We ran DFT-r2SCAN on orthorhombic Rh2YB2 (Fddd) and found that its mean interband ε2 from 800 to 2500 nm is 21.
When trigonal Sn2NbSc3C2 (P3m1) is calculated with DFT-r2SCAN, the mean interband ε2 from 800 to 2500 nm is 25.
When orthorhombic Ni3Hf2Si4 (Cmce) is calculated with DFT-r2SCAN, the mean interband ε2 from 800 to 2500 nm is 32.
When hexagonal Zr3Hf2Sc (P-62m) is calculated with DFT-r2SCAN, the mean interband ε2 from 800 to 2500 nm is 41.